Calculated properties

compound, space group, system, theory, remark, result
"slab model of the tetragonal Hf0.5Zr0.5O2 (110) surface (P42/nmc, free-standing, 6 cation layers)", -, "hkl referred to a 3.6×3.6×5.2 Å cell, Hf/Zr alternating planes, each face with 1 × (2 N for 3 O) per 26 Å²", HSE06 on r²SCAN+rVV10 geometries, not checked against measurements; the bare film is only metastable; it may have no barrier to the lower form; only metastable, "energy change from the bare film (per 3 O replaced by 2 N, taking up NH3 and giving off H2O, negative if favorable) 4.634 eV; change in ionisation energy from the bare film (from the bulk band edge, mean of both faces) -0.65 eV"
β-Si3N4(0001) with 6.0 NH2 and 6.0 NH per nm², -, "etch step (*N)2(*NH)Si(NH2) + HF(g) + H2O(g) → (*N)2(*NH)SiF + H2O(g) + NH3(g) (HF replacing NH2, with H2O as the proton's relay), 1.50 nm² cell", r²SCAN+rVV10, not checked against measurements, "co-adsorption energy of both molecules before reaction (negative if bound) -1.50 eV; reaction energy (from the separated reactants to the separated products) -1.04 eV; reaction energy (from the separated reactants to the adsorbed products, before desorption) -1.94 eV; desorption energy of both gaseous products 0.90 eV"
ordered AlSb0.75As0.25, P-43m, "substitutional hydrogen impurity at the arsenic site, alloy with ordered site occupancies", r²SCAN+rVV10, -, Bader charge of the H atom (defect charge +2) -0.75 e; Bader charge of the H atom (defect charge 0) -0.82 e; Bader charge of the H atom (defect charge -1) -0.84 e; Bader charge of the H atom (defect charge -2) -0.84 e
"α-cristobalite SiO2(101) with 4.9 F per nm², after adding 4.9 HF per nm²", -, "recoil ejection of HF from the surface, 0 K, 1.63 nm² cell, one trajectory, 1.106 eV kick of HF as one unit along the outward surface normal, not covalently bound, F 1.21 Å beneath the topmost atom", r²SCAN molecular dynamics, "may be off, as the trajectory didn't conserve energy well", greatest force pulling the HF back 0.46 eV/Å; rise of the HF at the greatest force 1.60 Å; angle of its flight from the normal (as the HF comes clear) 33 degrees; kinetic energy of its lateral motion (as the HF comes clear) 0.08 eV; kinetic energy of its rotation and vibration (as the HF comes clear) 0.00 eV; kinetic energy of the slab (as the HF comes clear) 0.08 eV
oxygen interstitial (O_i) in a-In-Ga-Zn-O with In:Ga:Zn = 5:1:6, -, site-averaged, DD-PBE0 + transition-state theory with r²SCAN prefactors, a learned potential made the glass; not checked against measurements; it may sooner change its charge at most sites; a lower hop is often missed, "log10 of the lowest-barrier hop's rate per second (charge 0, the O-O bond passes to another pair of O, at 100 °C) -6.8; log10 of the lowest-barrier hop's rate per second (charge 0, the O-O bond passes to another pair of O, at 250 °C) -1.1; log10 of the lowest-barrier hop's rate per second (charge 0, the O-O bond passes to another pair of O, at 400 °C) 2.1"
a-In-Zn-O (cation ratio In:Zn = 1:2), -, hydroxyl's O at interstitial H (charge +1), r2SCAN meta-GGA, such values missed their lab check; a learned potential made the glass; some sites aren't minima in HSE06; some sites include a lasting rearrangement of the glass, size of the quadrupole coupling C_Q of ¹⁷O (mean over the 9 sites where it's bonded to 1 In and 2 Zn) 5.32 MHz; size of the quadrupole coupling C_Q of ¹⁷O (mean over the 6 sites where it's bonded to 3 Zn) 4.23 MHz
"unsaturated bond on a Ge atom bonded to three other Ge atoms, close to the interface of GeO2 on Ge(001)", -, "1.5 Å into the Ge from interface 2, total charge 0, reaction: Ge-H + H′2 → Ge-H′ + HH′", r²SCAN+rVV10 + transition-state theory with a kT/h prefactor, one path at one site in one model; not checked against measurements, log10 of the zero-point-corrected forward rate per second (at 125 °C) -10.1; log10 of the zero-point-corrected forward rate per second (at 400 °C) -0.4; log10 of the zero-point-corrected reverse rate per second (at 125 °C) -10.0; log10 of the zero-point-corrected reverse rate per second (at 400 °C) -0.4
amorphous GeSe, -, "reaction Ge-Ge + H2S → Ge-SH + H-Ge of one molecule with one Ge-Ge bond, lowest found in a search over such bonds", r²SCAN on r²SCAN+rVV10 geometries, the same calculation in r2SCAN+rVV10 missed its lab check on reaction energies; a learned potential made the glass, "reaction energy (from the free gas and the empty glass, negative if favourable) 0.73 eV"
"surface reaction RuH(ads) + H(ads) → Ru(ads) + H2(ads) on RuAl(110), Al/Ru-terminated", -, -, r²SCAN+rVV10//rev-vdW-DF2, this method puts whole depositions too far uphill; the slab's lower magnetic state isn't used, reaction energy (each species adsorbed separately) 0.26 eV
tin-doped GaAs (F-43m) with a dopant concentration of 6.9×10²⁰ atoms/cm³ (3.12% of the arsenic replaced), -, "neutral dopants on a regular lattice, r2SCAN cell of the dopant-free crystal, SOC off", LAK on r²SCAN geometries, not checked against measurements, "dopant scattering potential for holes (rms matrix element times cell volume, between states 0.55 Å⁻¹ apart and 0.27 eV from the band edge) 160 eV Å³"
monoclinic HfO2, P21/c, "Ca on Hf's site next to Nb on Hf's site, charge 0, spin 1/2, about C1 symmetry, nucleus: Hf with 7 O at 2.04 to 2.25 Å, 3.79 Å from the atom with the most spin", DD-PBE0 on HSE06 geometries, this charge is never the stable one; the isotropic part lacks core polarization, isotropic ¹⁷⁷Hf hyperfine coupling a -3.15 MHz; axial ¹⁷⁷Hf hyperfine coupling b (A∥ = a + 2b) 0.05 MHz
amorphous oxide with a metal composition of In:Ga:Zn = 2:1:3, -, "In atom (bonded to 5 O; 2.72 Å from the defect) at interstitial H (charge +1; as a hydroxyl; nearest metals In at 2.6 Å, Ga at 2.6 Å, In at 2.7 Å, In at 3.1 Å and In at 3.2 Å)", LAK on r²SCAN geometries, "such values missed their lab check, which had only other elements; a learned potential made the glass; includes a lasting rearrangement of the glass", quadrupole coupling C_Q of ¹¹⁵In -146 MHz
amorphous In-Zn oxide (In:Zn = 1:1), -, "O atom (bonded to 3 In and 1 Zn at 2.03 to 2.54 Å), defect-free, quenched sample 5", LAK on r²SCAN geometries, such values missed their lab check; a learned potential made the glass, quadrupole coupling C_Q of ¹⁷O 2.76 MHz
amorphous oxide with a metal composition of In:Ga:Zn = 3:2:1, -, "In atom (with a share of the trapped electrons; neighbours O at 2.14, 2.19, 2.20 and 2.29 Å; nearest metal Ga at 2.58 Å; 1.57 Å from the defect) at an O vacancy (charge 0; the missing O was bonded to 1 In, 2 Ga and 1 Zn; nearest metals In at 1.6 Å, Ga at 1.6 Å, Ga at 2.7 Å, Zn at 3.1 Å and Ga at 3.2 Å)", r2SCAN meta-GGA, a learned potential made the glass; the structure isn't a minimum in HSE06, gain of s electrons in the atom's sphere (relative to the same atom without the defect) 0.14
bare Rh(111) slab, -, "surface Rh atom (bonded to 9 Rh, and to C and Al of the adsorbate; 0.2 Å above the adsorbate-free surface's top heavy atom; one of 2 alike) beside the adsorbed product of the step AlMe3 → AlMe2* + Me*, surface coverage 1.01 nm⁻²", r²SCAN ΔSCF on r²SCAN+rVV10 geometries, "its lab check passed, but had no case like this; the product may have lower forms", "core-level Rh 3d5/2 binding energy (from the Fermi level, calibrated to one measured line) 307.18 eV; core-level Rh 3d5/2 binding-energy shift (relative to the substrate's own line) -0.04 eV; initial-state part of the Rh 3d5/2 shift (relative to the substrate's own line) -0.31 eV; final-state (screening) part of the Rh 3d5/2 shift (relative to the substrate's own line) 0.27 eV"
aqueous cleavage of the Si-O bond of Si(OH)2-O in the ring Si(OH)2O(Si(OH)2O) (a cluster model of strained SiO2) by water (helped by H3PO4), -, "3 additional explicit H₂O, etchant at 1 mol L⁻¹, associative reaction path", LC-ωPBE-D3(BJ)/SMD//B3LYP-D4, this method missed its lab check, "Gibbs energy of the second transition state relative to the separated reactants (H transfer, 25 °C) 14.2 kJ/mol; Gibbs energy of the second intermediate relative to the separated reactants (adduct, 25 °C) 16.5 kJ/mol"
amorphous La2O3, -, "reaction La-O + H2O → La-OH + H-O of one molecule with one La-O bond, at one 2.45 Å bond picked for a low transition state, with the attacked La bonded to 6 O, and the leaving O to 4 La at angles of 91°, 102° and 152° to the bond", PBE0-D3(BJ) on r²SCAN+rVV10 geometries, a learned potential made the glass; the attacked bond doesn't fully break, computed gap of the cell at Γ (at the transition state) 5.43 eV; computed gap of the cell at Γ (in the product) 5.43 eV
bare Co(0001), -, "Al atom (bonded to 3 Cl, and to Co of the surface) of intact adsorbed AlCl3, coverage 1.19 per nm²", RPBE ΔSCF on r²SCAN+rVV10 geometries, "its lab check passed, but had no case like this; its calibration, in a metal, may not carry over; at best metastable, as a reacted form is lower", "core-level Al 2p3/2 binding energy (from the Fermi level, calibrated to one measured line) 73.80 eV"
the aqueous cleavage of the Si-F bond of Si(OH)3-F by acid hydrolysis with H3O⁺, -, "4 further explicit waters, etchant at 1 mol/L, associative path", ωB97M-V/C-PCM//B3LYP-D4, "this method missed its lab check; the change with temperature is unreliable; probably too high, as the hydronium must stay beside the bond", "log10 of the Eyring rate per bond in s⁻¹ (80 °C, 1 mol/L of etchant) -4.3; log10 of the Eyring rate per bond in s⁻¹ (160 °C, 1 mol/L of etchant) -3.1"
monoclinic ZrO2, P21/c, "Ca on Zr's site next to Ta on Zr's site, charge 0, spin 1/2, about C1 symmetry, nucleus: Zr with 7 O at 2.07 to 2.22 Å, 2.22 Å from the atom with the most spin", r²SCAN on HSE06 geometries, this charge is never the stable one, quadrupole coupling eQVzz/h of ⁹¹Zr -29.5 MHz; net spin on the atom (in its Voronoi cell) -0.014 electrons
bare W(110) slab, -, "Zr atom (bonded to 4 N) of intact adsorbed Zr(NMe2)4, surface coverage 0.88 nm⁻²", PBEsol ΔSCF on r²SCAN+rVV10 geometries, "not checked against measurements; at best metastable, as a reacted form is lower; less sure for a transition metal in a compound", "core-level Zr 3d5/2 binding-energy shift (relative to Zr bonded to 4 N in gaseous Zr(NMe2)4, after adding the adsorbate-free surface's work function) -0.43 eV"
intermediate of the gas-phase ligand exchange MnCp2 + Al(CH3)3 → Mn(CH3)Cp + Al(CH3)2Cp, -, "sextet, with both the old and the new bonds", PW6B95-D3(BJ)//ωB97X-D3(BJ), not checked against measurements; a ground state's spin is unsure, enthalpy at 298 K relative to the separated reactants -46.1 kJ/mol
CCCHC(C)O adsorbed on Al/Cu-terminated η2-CuAl (001) (b < c < a axis convention), -, -, RPBE//rev-vdW-DF2, the same calculation in rev-vdW-DF2 missed its lab check; the surface itself rearranges, "formation energy (against CH4(g), H2O(g) and H2(g)) 8.95 eV"
Mo, Im-3m, "randomly placed Br atoms on Mo sites, 6.0 for every 100 atomic sites of the perfect crystal", DFT (PBEsol), -, "root-mean-square displacement of the atoms from their lattice sites 0.06 Å; largest principal strain against the perfect crystal at equal volume (in any cell, uncertain by up to 2 points) 0.1 %"
[Hf(H3SiO4)(OH)2(H2O)3]⁺(aq), -, "distorted octahedral, singlet, ligand bound by 1 O, protonated at O ×3; ligand, in any protonation state: silicate", ωB97M-V/SMD//B3LYP-D4 with no outer waters, -, Wiberg bond order from Hf to the ligand's O 0.75; lowest Wiberg bond order from Hf to hydroxide 0.91; highest Wiberg bond order from Hf to hydroxide 0.92; lowest Wiberg bond order from Hf to water 0.32; highest Wiberg bond order from Hf to water 0.35
"V-doped SiGe (F-43m, 6.25% of Si sites substituted, 1.5×10²¹ cm⁻³)", -, "ordered alloy supercell, periodic charge-neutral doping, pristine r2SCAN lattice constants, SOC not included", TASK on r²SCAN geometries, not checked against measurements; the conduction band edge is ill-defined, shift on doping of the lowest level into which the conduction band edge splits (majority spin) -0.030 eV; spectral weight of the lowest level into which the conduction band edge splits (majority spin) 42 %; shift on doping of the second-lowest level into which the conduction band edge splits (majority spin) 0.413 eV; spectral weight of the second-lowest level into which the conduction band edge splits (majority spin) 45 %
amorphous oxide with a metal composition of In:Ga:Zn = 2:1:2, -, hydroxyl's O at interstitial H (charge +1), r²SCAN with half a core hole, such values missed their lab check; a learned potential made the glass; some sites aren't minima in HSE06; some sites include a lasting rearrangement of the glass, "onset of the O K-edge absorption (where the cross-section reaches 0.25 Mb, with 1 eV broadening, calibrated to ZnO's measured peak, mean over 28 sites) 533.53 eV; onset of the O K-edge absorption (where the cross-section reaches 0.25 Mb, with 1 eV broadening, calibrated to ZnO's measured peak, lowest of 28 sites) 532.49 eV; onset of the O K-edge absorption (where the cross-section reaches 0.25 Mb, with 1 eV broadening, calibrated to ZnO's measured peak, highest of 28 sites) 534.80 eV; scatter (1σ) of the onset of the O K-edge absorption (over 28 sites) 0.64 eV; onset of the O K-edge absorption (where the cross-section reaches 0.25 Mb, with 1 eV broadening, calibrated to ZnO's measured peak, mean over the 4 sites where it's bonded to 2 In) 532.86 eV; onset of the O K-edge absorption (where the cross-section reaches 0.25 Mb, with 1 eV broadening, calibrated to ZnO's measured peak, mean over the 3 sites where it's bonded to 2 In and 1 Ga) 533.16 eV"
hydrolysis of the Si–N bond in the silicon nitride cluster model SiF3-N(SiH3)2 by water in aqueous solution, -, "no added explicit waters, c(etchant) = 1 mol dm⁻³, via an associative pathway", DLPNO-CCSD(T)/CBS//B3LYP-D4 plus ωB97M-V/SMD solvation, this method missed its lab check, "Gibbs energy of the reactant complex relative to the separated reactants (25 °C) 21.3 kJ/mol; Gibbs energy of the first transition state relative to the separated reactants (Si-O forms, 25 °C) 31.0 kJ/mol; Gibbs energy of the first intermediate relative to the separated reactants (adduct, 25 °C) 30.9 kJ/mol; Gibbs energy of the second transition state relative to the separated reactants (H transfer, 25 °C) 124.5 kJ/mol; Gibbs energy of the second intermediate relative to the separated reactants (adduct, 25 °C) 9.5 kJ/mol; Gibbs energy of the third transition state relative to the separated reactants (Si-N breaks, 25 °C) 13.2 kJ/mol"
gas-phase ligand-exchange reaction TiBr4 + TiCl4 → TiBr3Cl + TiBrCl3, -, -, ωB97M-V//ωB97X-D3(BJ), not checked against measurements, reaction enthalpy at 298 K 0.1 kJ/mol; Gibbs energy of reaction at 100 °C and 1 bar -9.2 kJ/mol; Gibbs energy of reaction at 200 °C and 1 bar -11.8 kJ/mol; Gibbs energy of reaction at 300 °C and 1 bar -14.4 kJ/mol; Gibbs energy of reaction at 400 °C and 1 bar -17.0 kJ/mol
beta-Ga2O3, C2/m, "C on O's site next to Ca on Ga's site, charge 0, spin 1/2, on the O site with 3 Ga at a mean 1.91 Å and the Ga site with 6 O at a mean 2.00 Å, about C1 symmetry, nucleus: Ga with 3 O at 1.84 to 1.87 Å and 1 C at 1.95 Å, 1.95 Å from the atom with the most spin", HSE06 hybrid DFT, the isotropic part lacks core polarization, isotropic ⁶⁹Ga hyperfine coupling a -106 MHz; axial ⁶⁹Ga hyperfine coupling b (A∥ = a + 2b) 8.94 MHz
wurtzite ZnO, P6_3mc, "defect pair of a substitutional magnesium impurity at the zinc site and a substitutional aluminum impurity at the zinc site, charge +1, Cs symmetry, local vibrational mode: the 2nd highest of 9", r2SCAN meta-GGA, -, "share of the mode's kinetic energy (on the defect's Al) 0.40; share of the mode's kinetic energy (on an O 1.79 Å from the defect's Al, the highest in share of 4 such) 0.23; share of the mode's kinetic energy (on an O 1.79 Å from the defect's Al, the 2nd highest in share of 4 such) 0.16; share of the mode's kinetic energy (on an O 1.79 Å from the defect's Al, the 3rd highest in share of 4 such) 0.11; share of the mode's kinetic energy (on an O 1.79 Å from the defect's Al, the 4th highest in share of 4 such) 0.04; angle of the motion from the c axis (for the defect's Al) 70 degrees"
solution-phase reaction [TaO(OH)4(H2O)]⁻ + C2H6O2 ⇌ [Ta(C2H4O2)(OH)4]⁻ + 2 H2O in water, -, "ligand, in any protonation state: ethylene glycol", ωB97M-V/C-PCM//B3LYP-D4 with no outer waters, "not checked against measurements, and ωB97M-V/SMD's mean absolute error on binding constants is 9.3 log units", log10 of the equilibrium constant at 25 °C 6.4